Crystal; Symmetry; Functional; Average lattice thermal conductivity at room temperature [W/(m K)]; Lattice thermal conductivity κ⊥ (normal to c) at room temperature [W/(m K)]; κL,c(300 K) [W/(m K)]; Isotropic average of the lattice thermal conductivity tensor at room temperature in the absence of isotopic disorder [W/(m K)]
Ruddlesden-Popper barium orthostannate; -; PET-MAD-S 1.6 (machine-learned potential); 6.090; 7.017; 4.236; 6.126
NaScTe2; R-3m; r²SCAN; 2.833; 3.558; 1.382; 2.881